Formula	Space group	System	Functional	E(ε) − E(0) [meV/atom]	Mean in-plane stress (negative in compression) [GPa]
CsK2TlCl4	P2/m	+0.8% biaxial strain in the (001) plane	MACE-MPA-0 (machine-learned potential)	0.383	0.214